compound & space group & system & theory & remark & result \\
\hline
Hf₂O₈SiTi & P2/m & at p = 9 GPa & DFT-PBEsol & - & directionally averaged hole effective mass (harmonic mean) 1.808 m_e \\
C₂H₃N₅O₂ & P2₁2₁2₁ & - & r2SCAN+D3(BJ) & doubtful & directionally averaged hole effective mass (harmonic mean) 5.578 m_e \\
rocksaline MgN₂W & - & +2% biaxial strain parallel to (0001), zero out-of-plane strain & mBJ & - & directionally averaged hole effective mass (harmonic mean) 0.404 m_e \\
SSeTeZn₃ & Imm2 & - & DFT-PBEsol & - & directionally averaged hole effective mass (harmonic mean) 0.231 m_e \\
S₄Se₄SiSn₃ & P2/m & ε_biax = +0.75% in the (100) plane & r2SCAN+D3(BJ) & - & directionally averaged hole effective mass (harmonic mean) 0.958 m_e; E(ε) − E(0) 1.274 meV atom⁻¹; average of the two in-plane principal stresses (tension taken as positive) 1.175 GPa \\
C₁₀H₈Cl₂CuI₂N₂ & P1̄ & +1.5% uniaxial deformation along [100], cell otherwise fixed & r2SCAN+D3(BJ) & - & directionally averaged hole effective mass (harmonic mean) 1.964 m_e; max. atomic spin moment m_s 0.593 Bohr magnetons; E(ε) − E(0) 0.189 meV atom⁻¹; σ_uniaxial (tensile > 0) 0.239 GPa \\
Al₄CO₄ & Cmc2₁ & - & r2SCAN+D4 & doubtful & directionally averaged hole effective mass (harmonic mean) 5.146 m_e \\
ordered Si₀.₅Ge₀.₅O₂ & P2₁/c & - & SCAN & - & directionally averaged hole effective mass (harmonic mean) 1.285 m_e \\
Cd3BeS2Te2 & Pm & -0.75% biaxial strain in the (001) plane & DFT-r2SCAN & - & directionally averaged hole effective mass (harmonic mean) 0.305 m_e; E(ε) − E(0) 1.044 meV atom⁻¹; average of the two in-plane principal stresses (tension taken as positive) -0.703 GPa \\
Br₃Lu & P6₃/m & - & DFT-PBEsol & doubtful & directionally averaged hole effective mass (harmonic mean) 0.631 m_e \\
PtSeO4 & Cmcm & at 2.5 GPa & r2SCAN+rVV10 & doubtful & directionally averaged hole effective mass (harmonic mean) 2.135 m_e \\
Ag₂Cl₆NaSc & R3 & - & DFT-r2SCAN & doubtful: two programs disagree under PBEsol & directionally averaged hole effective mass (harmonic mean) 3.024 m_e \\
O₆Si₂Ti & C2 & under +1.8% shear between [001] and [010] & DFT (LDA) & - & directionally averaged hole effective mass (harmonic mean) 2.619 m_e; E(ε) − E(0) 0.183 meV atom⁻¹; τ 0.262 GPa \\
Cs4BeAs2 & R-3m & - & DFT-r2SCAN & - & directionally averaged hole effective mass (harmonic mean) 1.294 m_e \\
Ca3WO6 & P21/c & +2.4% uniaxial strain along [100], other dimensions held & MS2 & doubtful & directionally averaged hole effective mass (harmonic mean) 4.191 m_e \\
Ca₃O₁₄Sc₃Sn₂Ta & P321 & at p = 12 GPa & DFT-r2SCAN & - & directionally averaged hole effective mass (harmonic mean) 1.691 m_e \\
C₂N₂Se₂Zn & P2₁/c & - & HSE06+D3(BJ) & - & directionally averaged hole effective mass (harmonic mean) 1.601 m_e \\
Hg₂PbSeTe₂ & Cm & - & OFR2 & - & directionally averaged hole effective mass (harmonic mean) 0.670 m_e \\
Ca₂O₂Se₂Zr & I4/mmm & - & DFT-r2SCAN & - & directionally averaged hole effective mass (harmonic mean) 0.440 m_e; polycrystalline shear modulus in the Voigt-Reuss-Hill approximation 55.95 GPa; polycrystalline Young's modulus (Hill) 136.9 GPa; C11 228.9 GPa; C12 72.64 GPa \\
C₈O₄Te₂ & Pca2₁ & - & mBJ & - & directionally averaged hole effective mass (harmonic mean) 2.686 m_e \\
HgPb₅Se₃Te₃ & P3m1 & - & EV93 & - & directionally averaged hole effective mass (harmonic mean) 0.288 m_e \\
NaLiZnO2 & P3m1 & -1.2% uniaxial strain along [0001] & DFT (LDA) & - & directionally averaged hole effective mass (harmonic mean) 0.982 m_e; E(ε) − E(0) 0.700 meV atom⁻¹; σ_uniaxial (tensile > 0) -1.393 GPa \\
CdO₂Pb & Pmm2 & at p = 8 GPa & r2SCAN+D3(BJ) & doubtful & directionally averaged hole effective mass (harmonic mean) 1.690 m_e \\
C₁₈H₄Cl₄As₄S₄ & P1̄ & +3% uniaxial deformation along [001] & r2SCAN+D3(BJ) & doubtful & directionally averaged hole effective mass (harmonic mean) 2.437 m_e \\